Simulation summary

| crystal | symmetry | functional | result |
|---|---|---|---|
| orthorhombic BaCdSb2 | Imm2 | HSE | calculated band gap 0.38 eV |
| orthorhombic Tl2AgAsS4 | Fddd | r2SCAN+rVV10 | net moment 0.00 μB/atom |